Calculated properties

Crystal, Theory, Mo-N bond length within the adsorbate [Å]
Mo(NH3)(CO)4 adsorbed on Mo/N-terminated β-Mo2N(001), rev-vdW-DF2, 2.26